Computed values

The reaction O-Sb(OEt)2* + H2O + H2O → O-Sb(OH)(OEt)* + EtOH + H2O (co-reactant's ligand exchange; following O-H* + Sb(OEt)3 → O-Sb(OEt)2* + EtOH; the grafted Sb is bonded to one O of the surface) on alpha-cristobalite SiO2 (101) surface, single silanol coverage 4.9 /nm² (lateral cell area of 1.63 nm²) was studied in transition-state theory on HSE06-D3(BJ)//r2SCAN+rVV10 (remark: r2SCAN+rVV10 missed its lab check on barriers; the products lie above the transition state), where its log10 of the rate constant of crossing the barrier in s⁻¹ (from the adsorbed state, 100 °C) equals 1.0, its log10 of the rate constant of crossing the barrier in s⁻¹ (from the adsorbed state, 200 °C) equals 3.2, its log10 of the rate constant of crossing the barrier in s⁻¹ (from the adsorbed state, 300 °C) equals 4.7 and its log10 of the rate constant of crossing the barrier in s⁻¹ (from the adsorbed state, 400 °C) equals 5.7.